First-principles data

Crystal & System & Theory & Remark & s-orbital spin population in the atom's PAW sphere [electrons] & p-projected spin density integrated over the atomic PAW sphere [electrons] & d-orbital spin population in the atom's PAW sphere [electrons] \\
\hline
low-density a-InGaZnO$_{4}$ (ρ = 4.75 g/cm³) & Zn atom (neighbours O at 1.89, 1.92, 1.99 and 2.14 Å; nearest metal Zn at 2.73 Å; 2.5 Å from the defect) at an O vacancy holding two H (charge +1; as two H on metals; the missing O was bonded to 1 In and 3 Zn; nearest metals Zn at 1.8 Å, In at 2.0 Å, Zn at 2.1 Å, Zn at 3.0 Å and Zn at 3.1 Å) & r2SCAN & a learned potential made the glass; the structure isn't a minimum in HSE06; this form is never the stable one in HSE06 & -0.002 & -0.003 & 0.005 \\